6H-ZnS (P63mc), (10-10) slab, slab thickness = 10.8 Å / revPBE+D3 / theoretical band gap 1.05 eV [lab value: bulk ZnS (6H, P63mc): band gap 3.84 eV]
lautite (CuAsS) (Pnma), neutral S-on-Cu antisite defect (S_Cu), 24-atom supercell / DFT-r2SCAN / mean outward shift of the defect site's first shell of neighbours 0.195 Å / largest shift of a host atom 0.489 Å